1. amorphous CaMgSi₂O₆ network, one H2 molecule: transition-state theory on rev-vdW-DF2 on r2SCAN+rVV10 geometries (remark: not checked against measurements; a learned potential made the glass; uncertain by an order of magnitude or more; a real film may be far more permeable; in some cells a lower path may be missing, or one of the path's saddles is unconfirmed, so the barrier may be too low) log10 of the permeability in mol/(m s Pa) (dilute gas, 25 °C, median over 5 cells) -33.7, log10 of the permeability in mol/(m s Pa) (dilute gas, 200 °C, median over 5 cells) -26.3, log10 of the permeability in mol/(m s Pa) (dilute gas, 400 °C, median over 5 cells) -22.6, log10 of the permeability in mol/(m s Pa) (dilute gas, 900 °C, median over 5 cells) -18.8